4H-CSi in No. 186, nearest-neighbor Si<sub>C</sub>–F<sub>i</sub> pair, in its lowest form at each charge by DFT (r2SCAN) (remark: not checked against measurements) → relaxation volume (charge +1, Fermi level at the valence band top) 22.8 Å³, relaxation volume (charge +1, Fermi level at the conduction band bottom) 23.2 Å³, slope of the formation energy with tensile biaxial strain in the (001) plane (charge +1, Fermi level at the valence band top) -521 meV/%, slope of the formation energy with tensile strain under uniaxial stress along [100] (charge +1, Fermi level at the valence band top, minimum over orientations) -222 meV/%, slope of the formation energy with tensile strain under uniaxial stress along [100] (charge +1, Fermi level at the valence band top, maximum over orientations) -202 meV/%
θ-Al<sub>2</sub>O<sub>3</sub>, nearest-neighbor N<sub>O</sub>–V<sub>O</sub> pair, in the lowest form on its migration path by DFT (r2SCAN) (remark: a rival form or path lies close; not checked against measurements) → relaxation volume (charge -1, Fermi level at the valence band top) 1.7 Å³, relaxation volume (charge -1, Fermi level at the conduction band bottom) -5.5 Å³
zinc-blende InP in F-43m, P on In's site next to Si on In's site, in its lowest form at each charge by hybrid DFT (HSE06) → relaxation volume (charge +2, Fermi level at the valence band top) -24.4 Å³, relaxation volume (charge +2, Fermi level at the conduction band bottom) 4.0 Å³, slope of the formation energy with tensile biaxial strain in the (001) plane (charge +2, Fermi level at the valence band top, minimum over orientations) 68 meV/%, slope of the formation energy with tensile biaxial strain in the (001) plane (charge +2, Fermi level at the valence band top, maximum over orientations) 113 meV/%, slope of the formation energy with tensile strain under uniaxial stress along [110] (charge +2, Fermi level at the valence band top, minimum over orientations) -11 meV/%, slope of the formation energy with tensile strain under uniaxial stress along [110] (charge +2, Fermi level at the valence band top, maximum over orientations) 81 meV/%
GaN, nearest-neighbor Ca<sub>Ga</sub>–Mn<sub>Ga</sub> pair, in its lowest form at each charge by hybrid DFT (HSE06) (remark: not checked against measurements) → relaxation volume (charge -1, Fermi level at the valence band top) 12.2 Å³, relaxation volume (charge -1, Fermi level at the conduction band bottom) 6.1 Å³, slope of the formation energy with tensile biaxial strain in the (001) plane (charge -1, Fermi level at the valence band top) -285 meV/%, slope of the formation energy with tensile strain under uniaxial stress along [100] (charge -1, Fermi level at the valence band top, minimum over orientations) -107 meV/%, slope of the formation energy with tensile strain under uniaxial stress along [100] (charge -1, Fermi level at the valence band top, maximum over orientations) -92 meV/%
bixbyite In<sub>2</sub>O<sub>3</sub> in No. 206, nearest-neighbor F<sub>O</sub>–Zn<sub>In</sub> pair, in its lowest form at each charge by DFT (r2SCAN) (remark: not checked against measurements) → relaxation volume (charge 0) -2.8 Å³, slope of the formation energy with tensile biaxial strain in the (001) plane (charge 0, minimum over orientations) 20 meV/%, slope of the formation energy with tensile biaxial strain in the (001) plane (charge 0, maximum over orientations) 36 meV/%, slope of the formation energy with tensile strain under uniaxial stress along [110] (charge 0, minimum over orientations) -2 meV/%, slope of the formation energy with tensile strain under uniaxial stress along [110] (charge 0, maximum over orientations) 24 meV/%
monoclinic O<sub>2</sub>Zr in No. 14, nearest-neighbor Mg<sub>Zr</sub>–Y<sub>Zr</sub> pair, in its lowest form at each charge by hybrid DFT (HSE06) (remark: the pair may not be bound; not checked against measurements) → relaxation volume (charge -3, Fermi level at the valence band top) 7.7 Å³, relaxation volume (charge -3, Fermi level at the conduction band bottom) 9.4 Å³, slope of the formation energy with tensile biaxial strain in the (001) plane (charge -3, Fermi level at the valence band top) -240 meV/%, slope of the formation energy with tensile strain under uniaxial stress along [100] (charge -3, Fermi level at the valence band top) -153 meV/%
monoclinic HfO<sub>2</sub>, nearest-neighbor C<sub>O</sub>–La<sub>Hf</sub> pair, in its lowest form at each charge by hybrid DFT (HSE06) (remark: not checked against measurements) → relaxation volume (charge -1, Fermi level at the valence band top) 17.5 Å³, relaxation volume (charge -1, Fermi level at the conduction band bottom) 17.4 Å³, slope of the formation energy with tensile biaxial strain in the (001) plane (charge -1, Fermi level at the valence band top) -291 meV/%, slope of the formation energy with tensile strain under uniaxial stress along [100] (charge -1, Fermi level at the valence band top) -73 meV/%